DFT results

one extra Co atom in 7% F fluorosilicate glass (SiOF), charge state +1, E_F at midgap, averaged over the lowest-energy site of each cell by r2SCAN+rVV10 on r2SCAN geometries (remark: not checked against measurements; the glass is a bond-switching model) → solution energy with bulk cobalt as the reference state 2.56 eV, formation energy with μ_Co set to the energy of an isolated Co atom -2.33 eV
reaction H2* + F* → HF* + H* on Ir(211) by rev-vdW-DF2 (remark: not checked against measurements) → reaction energy E_rxn, non-interacting separate adsorbates -0.63 eV